Computed values

[r2SCAN+rVV10 with HSE06 band edges] MoTe2 on MoSe2 (remark: this method failed a lab check: barrier for holes): hole barrier from the lower sheet into the upper = -0.473 eV
[r2SCAN meta-GGA] Sc₂WO₆ (P321, trigonal): shear modulus = 74 GPa, Young's modulus = 195 GPa
[r2SCAN+rVV10] film of SiSe₂(010) on AgLaOS(001), coincidence cell 2: work of separation = 0.551 J/m², shortest distance across = 2.68 Å, interface dipole = -0.494 eV
[r2SCAN+rVV10] film of Mo₅Si₃(101) on FePt(101): work of separation = 4.03 J/m², shortest distance across = 2.41 Å, contact potential = -0.158 eV